DFT results

GaPd8Te2 [Immm]
functional: r²SCAN
plasma frequency: 3.12 eV
root-mean-square Fermi velocity: 3.60 ×10⁵ m/s
λ × ρ0: 20.9 ×10⁻¹⁶ Ω m²
smallest principal plasma frequency: 2.72 eV
maximum plasma frequency: 3.76 eV
best-axis ρλ: 16.4 ×10⁻¹⁶ Ω m²

Ta7P4 [C2/m]
functional: r²SCAN
average Bader volume of Ta: 14.6 Å^3
average Bader volume of P: 17.1 Å^3

Tc2O3Br4 [C2/m]
functional: r2SCAN+rVV10
Fermi-level density of states: 0.11 per eV per atom

Sc5Fe2Ag [I4/mcm]
functional: r²SCAN
iron electric field gradient (Vzz): 3.73 ×10²¹ V/m²
electric field gradient asymmetry η at the iron nucleus: 0.29
silver electric field gradient (Vzz): 3.50 ×10²¹ V/m²
electric field gradient asymmetry η at the silver nucleus: 0.00